When K3Ce2ZrSe6 [#12] is calculated with r²SCAN+rVV10, the electron effective mass at 17° from [10−1] is 0.65 m_0, the effective electron mass in the b direction is 1.0 m_0 and the electron effective mass at 12° from [101] is 1.1 m_0. When BeGaAlSe4 [I-4] is calculated with r²SCAN, the electron effective mass in the ab plane is 0.20 m_0 and the electron effective mass along c is 0.37 m_0. We ran r²SCAN+rVV10 on C13H13FN2OS [#2] and found that its m_e* at 5° from b is 10 m_0 and its electron effective mass m* along a direction tilted 15° from the reciprocal axis a* is 36 m_0. When (NH4)2PO3F·H2O [#14] is calculated with r²SCAN+rVV10, the effective electron mass in the b direction is 0.54 m_0, the effective mass of electrons along the crystallographic a axis is 0.55 m_0 and the conduction-band effective mass normal to the (001) plane is 0.55 m_0. When Na3MoCl6 [#163] is calculated with r²SCAN+U+rVV10, the electron effective mass in the ab plane is 8.0 m_0 and the electron effective mass along c is 2.3 m_0. We ran r²SCAN+rVV10 on C6H18Cl4P2Si [P21/c] and found that its effective electron mass in the b direction is 1.1 m_0 and its electron effective mass at 17° from [101] is 14 m_0. When Ca2ScTaN4 [#10] is calculated with r²SCAN, the effective electron mass in the b direction is 0.19 m_0, the effective mass of electrons in the [101] direction is 0.25 m_0 and the electron effective mass at 3° from [10−1] is 1.6 m_0. We ran r²SCAN+rVV10 on TlF [#57] and found that its electron effective mass along c is 0.31 m_0, its effective electron mass in the b direction is 0.36 m_0 and its effective mass of electrons along the crystallographic a axis is 0.49 m_0. We ran r²SCAN+U on CeNi2F8 [C2/m] and found that its electron effective mass along c is 18 m_0. When CeTm3S6 [#11] is calculated with r²SCAN, the effective electron mass in the b direction is 0.45 m_0, the effective electron mass at 13° to the ab-plane normal is 0.89 m_0 and the electron effective mass at 13° from the a axis is 1.5 m_0. When CuPtIrS4 [#74] is calculated with r²SCAN, the electron effective mass along c is 0.24 m_0, the effective electron mass in the b direction is 0.29 m_0 and the effective mass of electrons along the crystallographic a axis is 0.41 m_0. When Bi4Te2O9Br2 [#99] is calculated with r²SCAN+rVV10, the electron effective mass in the ab plane is 0.30 m_0 and the electron effective mass along c is 0.37 m_0. We ran r²SCAN on Ba5PuN4F2 [#38] and found that its effective electron mass in the b direction is 0.44 m_0, its effective mass of electrons along the crystallographic a axis is 0.51 m_0 and its electron effective mass along c is 0.92 m_0. When CrPSeS3 [C2/m] is calculated with r²SCAN+rVV10, the effective mass of electrons along the crystallographic a axis is 0.50 m_0, the effective electron mass in the b direction is 0.71 m_0 and the electron effective mass along c is 5.9 m_0. We ran r²SCAN+U on La18Ni12O41 [#8] and found that its electron effective mass at 4° from [10−1] is 0.62 m_0 and its effective electron mass at 23° to the ab-plane normal is 0.81 m_0. When Bi(SO4)F [#12] is calculated with r²SCAN, the effective electron mass in the b direction is 0.37 m_0, the electron effective mass at 7° from the c axis is 0.75 m_0 and the electron effective mass m* along a direction tilted 7° from the reciprocal axis a* is 2.0 m_0. When KBi(CO3)2 [#15] is calculated with r²SCAN, the electron effective mass m* along a direction tilted 6° from the reciprocal axis a* is 1.4 m_0, the electron effective mass at 6° from the c axis is 2.1 m_0 and the effective electron mass in the b direction is 3.4 m_0. We ran r²SCAN+U on BeNiGe2O6 [C2/c] and found that its effective electron mass at 2° to the ab-plane normal is 0.47 m_0 and its electron effective mass perpendicular to that direction is 0.39 m_0. When KCaLaH6 [#174] is calculated with r²SCAN, the electron effective mass in the ab plane is 1.9 m_0 and the electron effective mass along c is 0.94 m_0. We ran r²SCAN on Na4Ag2BiAs [Amm2] and found that its effective mass of electrons along the crystallographic a axis is 0.24 m_0, its electron effective mass along c is 0.33 m_0 and its effective electron mass in the b direction is 0.46 m_0. We ran r²SCAN+U on CaYV2O6 [#7] and found that its effective electron mass in the b direction is 2.3 m_0 and its effective mass of electrons along the crystallographic a axis is 2.6 m_0. We ran r²SCAN on Ag2HgF8 [P4/mcc] and found that its electron effective mass in the ab plane is 3.9 m_0 and its electron effective mass along c is 1.2 m_0. We ran r²SCAN+rVV10 on C14H20CuN4O12Zn [#2] and found that its effective mass of electrons along the crystallographic a axis is 3.0 m_0, its m_e* at 23° from b is 16 m_0 and its effective electron mass at 14° to the ab-plane normal is 38 m_0. When CrVWO6 [#163] is calculated with r²SCAN+U, the electron effective mass in the ab plane is 6.6 m_0 and the electron effective mass along c is 1.3 m_0.